Computed values

InGaZnO4 (amorphous, quench rate = 270 K/ps), O atom (neighbours Ga at 1.87 Å (which has 4 O), Ga at 1.88 Å (4 O), In at 2.20 Å (6 O)), defect-free, quenched sample 2, 1 eV broadening, energy scale calibrated to ZnO's measured peak / r2SCAN with half a core hole (remark: not checked against measurements; a learned potential made the glass) / X-ray absorption cross-section σ at O K-edge peak 1 of 2 1.26 Mb / cross section at the 2nd of 2 maxima in the O K-edge NEXAFS 0.37 Mb
diamond cubic elemental silicon, pair made of Zn on a lattice site and As on a lattice site, charge +1, spin 1, about C3v symmetry, nucleus: Si with 4 Si at 2.36 to 2.37 Å, 5.94 Å from the atom with the most spin, mean of 6 alike / DFT-HSE06 (remark: the ground state is unsure; probably depends on the cell's size) / Voronoi atomic spin population ρ 0.032 electrons / local s-channel spin population (PAW-sphere projection) 0.001 electrons / p-projected spin magnetization within the atom's PAW sphere 0.014 electrons / d-projected spin magnetization within the atom's PAW sphere 0.001 electrons
zinc-blende GaSb (F-43m), interstitial O, with the pure elements as reservoirs / rev-vdW-DF2 with HSE06 band edges (remark: an unsure finite-size correction; a lower state may be missing; not checked against measurements) / formation energy with the Fermi level at midgap -1.23 eV / q minimizing the formation energy E_f(q) at EF = Eg/2 above the VBM 0.00 e
amorphous phase of In-Ga-Zn-O with 1:2:1 cation stoichiometry, O atom (bonded to 2 In and 2 Ga at 1.90 to 2.47 Å), defect-free, quenched sample 3 / HSE06 on r2SCAN geometries (remark: such values missed their lab check; a learned potential made the glass) / ¹⁷O quadrupolar coupling constant C_Q 3.38 MHz